First-principles data

Formula, Space group, Case, Functional, Remark, Highest-frequency Γ mode without LO–TO splitting [cm^-1]
LaCu2BiO2Se2, P4mm, +0.5% biaxial strain parallel to (100), MACE-MPA-0 (machine-learned potential), without LO-TO splitting, 375
Ag2HgSiTe4, I-42m, -, GGA-PBEsol, without LO-TO splitting, 339
YLuAgO2, I4mm, -, MACE-MPA-0 (machine-learned potential), without LO-TO splitting, 459
InGa4As2Sb3, R3m, [0001] axis strained uniaxially by +0.75%, r²SCAN, without LO-TO splitting, 252
TiRu3, Pm-3m, -, PET-OMAD-S (machine-learned potential), without LO-TO splitting, 258
Sc4AlGa3, Cm, under 5 GPa, GGA-PBEsol, without LO-TO splitting, 361
B20 RuGe, P213, -3% uniaxial strain along [001], LDA, without LO-TO splitting, 311
TiCoAg, I4mm, -, HSE06, "doubtful: differences from other cells or methods may come from unequal k-meshes, smearings or other settings; without LO-TO splitting", 268
IrPtSn4, P4/mmm, "+1.6% biaxial strain in the (001) plane, other dimensions held", r²SCAN, without LO-TO splitting, 183
MgZnSe2, R-3m, -, SevenNet-l3i5 (machine-learned potential), without LO-TO splitting, 232
SrIn5, P6/mmm, applied [11-20]–[0001] shear of +3.38%, HSE06, without LO-TO splitting, 127
ScPdCuGe2, I-4m2, -3.6% biaxial strain parallel to (001), HISS, without LO-TO splitting, 319